First-principles data

Q: What does hybrid DFT (HSE06) give for Ga2AsSb (Cm) (-1.5% uniaxial strain along [100])?
A: The calculated Eg^dir is 0.888 eV.
In experiments on unstrained GaAs0.5Sb0.5 (alloy, F-43m), the band gap is 0.81 eV.

Task: estimate the PET-OMat-S (machine-learned potential) result for VW₂MoSi₈ (No. 65).
Answer: E_form -0.40 eV/atom

Task: estimate the DFT (r2SCAN) result for CoIrGe₂ (No. 31) (-2% uniaxial strain along [010]).
Answer: lowest optical-branch frequency at the BZ center (negative for an imaginary mode) 73.27 cm^-1

Task: estimate the PET-MAD-S 1.6 (machine-learned potential) result for SrAuSi (I-4m2).
Answer: lowest optical-branch frequency at the BZ center (negative for an imaginary mode) 60.97 cm^-1